Calculated properties

ωB97X-D3(BJ) run on gaseous SiF2(OSiMe3)⁻, singlet, anion of: difluoro(trimethylsiloxo)silicon finished: charge of the central silicon atom in the Hirshfeld scheme = 0.00 e, algebraically smallest Hirshfeld charge of an individual fluorine atom = -0.29 e, highest q_Hirshfeld among the F atoms = -0.28 e, Hirshfeld charge on the trimethylsiloxo ligand = -0.42 e
ωB97X-D3(BJ) run on gaseous Si(OSiH3)⁺, singlet, cation of: (siloxo)silicon finished: charge of the central silicon atom in the Hirshfeld scheme = 0.87 e, Hirshfeld charge on the siloxo ligand = 0.13 e